Computed values

We ran HSE06 on substitutional C on the O site neighboring substitutional La on the Zr site in baddeleyite (zirconia) (charge 0, spin 1/2, on the O site with 4 Zr at a mean 2.21 Å, about C1 symmetry, nucleus: O with 3 Zr at 2.03 to 2.16 Å, 4.55 Å from the atom with the most spin) and found that its isotropic ¹⁷O hyperfine coupling a is -11.5 MHz, its axial ¹⁷O hyperfine coupling b (A∥ = a + 2b) is -2.37 MHz, its quadrupole coupling eQVzz/h of ¹⁷O is -0.89 MHz, its field-gradient asymmetry η is 0.29, its net spin on the atom (in its Voronoi cell) is 0.014 electrons and its net s spin on the atom (in its PAW sphere) is 0.001 electrons.

When substitutional Al on the Hf site neighboring a H interstitial defect in orthorhombic hafnium oxide (HfO₂) (Pca2₁) (charge +1, spin 1/2, about C1 symmetry, nucleus: O with 1 H at 0.98 Å, 1 Al at 1.94 Å and 2 Hf at 2.37 to 2.57 Å, 2.73 Å from the atom with the most spin) is calculated with PBEsol on HSE06 geometries (remark: a lower, rearranged state exists; the electron may be partly the host's own), the isotropic ¹⁷O hyperfine coupling a is -4.66 MHz, the axial ¹⁷O hyperfine coupling b (A∥ = a + 2b) is -4.96 MHz, the quadrupole coupling eQVzz/h of ¹⁷O is -4.30 MHz and the net spin on the atom (in its Voronoi cell) is 0.027 electrons.

When substitutional Hf on the Al site neighboring substitutional Si on the Al site in α-alumina (charge -1, spin 1/2, about C3 symmetry, nucleus: O with 4 Al at 1.86 to 1.98 Å, 3.0 Å from the atom with the most spin, mean of 3 alike) is calculated with PBEsol on HSE06 geometries (remark: this charge is never the stable one), the isotropic ¹⁷O hyperfine coupling a is -39.8 MHz, the axial ¹⁷O hyperfine coupling b (A∥ = a + 2b) is -3.21 MHz, the quadrupole coupling eQVzz/h of ¹⁷O is 2.15 MHz and the net spin on the atom (in its Voronoi cell) is 0.042 electrons.